Q: What does LDA give for a Si_Ga center in a sheet of Ga₂Mn₂Se₅ (25% Si substitution) (remark: not the ground state)?
A: The density of states within about 0.4 eV of the Fermi level is 0.355 states/eV per atom, the spin polarisation near the Fermi level is -16.83 %, the net spin moment of the cell is 19.03 μB and the largest spin moment on one atom is 4.136 μB.

Task: estimate the r2SCAN+D3(BJ) result for VWMoSe₆ [Cm].
Answer: density of states within about 0.4 eV of the Fermi level 0.172 states/eV per atom, spin polarisation near the Fermi level -35.06 %, largest spin moment on one atom 0.932 μB and energy of mixing from Mo2VSe6 and W2VSe6 in the Cm structure -11.88 meV/atom

Q: What does r2SCAN+rVV10 give for a neutral Ru_Nb center in PtFeRuNb [Pmmm] (32 atoms per supercell)?
A: The density of states within about 0.4 eV of the Fermi level is 0.662 states/eV per atom, the spin polarisation near the Fermi level is -24.35 %, the net spin moment of the cell is 22.94 μB and the largest spin moment on one atom is 3.017 μB.

Task: estimate the HSE06 result for a Ru_Pt center in PtTe₂ [P-3m1] (substituted fraction x = 1/9).
Answer: density of states within about 0.4 eV of the Fermi level 0.222 states/eV per atom

Task: estimate the r2SCAN+SOC result for La₄PoTe₃ [Pm-3m].
Answer: density of states within about 0.4 eV of the Fermi level 0.702 states/eV per atom

Q: What does SG4 give for Ni₄Y₂GeSb₃ [C222]?
A: The density of states within about 0.4 eV of the Fermi level is 0.459 states/eV per atom.

Q: What does HSE06 give for Li substituting for Cu in KCuF3 [Pm-3m] (1 in 7)?
A: The density of states within about 0.4 eV of the Fermi level is 0.205 states/eV per atom.

Task: estimate the r2SCAN result for LaAuAs [P3m1].
Answer: density of states within about 0.4 eV of the Fermi level 0.498 states/eV per atom

Task: estimate the HSE06 result for Zr substituting for Ca in CaCu2O3 [Pmmn] (1 in 8).
Answer: density of states within about 0.4 eV of the Fermi level 0.173 states/eV per atom

Task: estimate the vdW-DF2 result for Zn substituting for Rh in Rh2Pt9Au [P4/mmm] (1 in 4).
Answer: density of states within about 0.4 eV of the Fermi level 1.550 states/eV per atom

Task: estimate the HSE06 result for W substituting for Ta (site 2 of 4) in Ta4Nb4CN3 [P3m1] (1 in 16).
Answer: density of states within about 0.4 eV of the Fermi level 0.321 states/eV per atom

Task: estimate the r2SCAN+SOC result for a neutral Nᵢ center in Zn₄MgSr₂Si₃ [P-4m2] (30 atoms per supercell).
Answer: density of states within about 0.4 eV of the Fermi level 0.242 states/eV per atom

Task: estimate the PBEsol result for a Rh_Ge center in Cu₂GeS₃ [Imm2] (substituted fraction x = 1/5).
Answer: density of states within about 0.4 eV of the Fermi level 0.247 states/eV per atom

Q: What does PBEsol give for Na substituting for Si in Zr2Si [I4/mcm] (1 in 8)?
A: The density of states within about 0.4 eV of the Fermi level is 0.678 states/eV per atom.

Q: What does r2SCAN give for a neutral Co vacancy in FeCoPtNi [I-4m2] (32-atom cell)?
A: The density of states within about 0.4 eV of the Fermi level is 0.716 states/eV per atom, the spin polarisation near the Fermi level is -60.30 %, the net spin moment of the cell is 46.36 μB and the largest spin moment on one atom is 3.228 μB.

Task: estimate the r2SCAN+rVV10 result for a Si_Al center (12-fold site) in G-phase Al₁₆Ni₇Ti₆ (substituted fraction x = 1/16).
Answer: density of states within about 0.4 eV of the Fermi level 0.368 states/eV per atom

Task: estimate the PBEsol result for RuMoV₆ [P4/mmm].
Answer: density of states within about 0.4 eV of the Fermi level 1.020 states/eV per atom

Q: What does r2SCAN give for ordered Mo₀.₇₅W₀.₂₅Pt [Fmm2]?
A: The density of states within about 0.4 eV of the Fermi level is 0.606 states/eV per atom and the energy of mixing from MoPt and WPt in the Pmma structure is -2.237 meV/atom.

Q: What does optPBE-vdW give for a neutral Oᵢ center in AuPd₃La₂As₄ [P-4m2] (30 atoms per supercell)?
A: The density of states within about 0.4 eV of the Fermi level is 0.355 states/eV per atom.

Task: estimate the PBEsol result for Sn₂SSeTe₂ [C2/m].
Answer: density of states within about 0.4 eV of the Fermi level 0.322 states/eV per atom

Task: estimate the r2SCAN+SOC result for AlTa₅Si₂ [Fmmm].
Answer: density of states within about 0.4 eV of the Fermi level 0.233 states/eV per atom

Q: What does r2SCAN give for a neutral Ca_La center in Pt₄LaCa [F-43m] (24 atoms per supercell)?
A: The density of states within about 0.4 eV of the Fermi level is 0.583 states/eV per atom.

Q: What does HSE06 give for a Sn_Mg center (site 1 of 3) in AlMg₅Ca₆ [C2/m] (substituted fraction x = 1/10)?
A: The density of states within about 0.4 eV of the Fermi level is 0.548 states/eV per atom.

Q: What does r2SCAN give for Pd₇MgAs₂Te₂ [I4/mmm]?
A: The density of states within about 0.4 eV of the Fermi level is 0.392 states/eV per atom.

Task: estimate the r2SCAN result for Co substituting for Cu (12-fold site) in Hf3Cu4Si2 [P-62m] (1 in 12).
Answer: density of states within about 0.4 eV of the Fermi level 0.350 states/eV per atom

Task: estimate the HISS result for a neutral V_Te center (site 1 of 2) in Sc₆PTe₃Se₂ [C2/m] (36 atoms per supercell).
Answer: density of states within about 0.4 eV of the Fermi level 0.360 states/eV per atom

Task: estimate the GFN1-xTB (tight binding) result for a neutral W_Mo center (site 2 of 2) in Mo₂WTaS₈ [Pm] (24 atoms per supercell).
Answer: density of states within about 0.4 eV of the Fermi level 0.270 states/eV per atom

Q: What does PBEsol give for a neutral Mgᵢ center in Ga₂Zn₆Mg [Immm] (27 atoms per supercell)?
A: The density of states within about 0.4 eV of the Fermi level is 0.293 states/eV per atom.

Task: estimate the r2SCAN+rVV10 result for a neutral La vacancy (next to 3 Rh) in La8Rh3Co [R-3m] (24-atom cell) (remark: doubtful: it relaxed to a cell whose proportions differ from the given one's by over 8%).
Answer: density of states within about 0.4 eV of the Fermi level 0.874 states/eV per atom

Task: estimate the vdW-DF2 result for a Mn_Pt center in A15 PtCr₃ [Pm-3n] (substituted fraction x = 1/8).
Answer: density of states within about 0.4 eV of the Fermi level 1.367 states/eV per atom

Task: estimate the HSE06 result for a neutral W_Ta center in ordered Ta₀.₅Nb₀.₅W₃ [Cmmm] (32 atoms per supercell).
Answer: density of states within about 0.4 eV of the Fermi level 0.326 states/eV per atom

Q: What does r2SCAN give for ScSrAs [I4/mmm]?
A: The density of states within about 0.4 eV of the Fermi level is 0.975 states/eV per atom.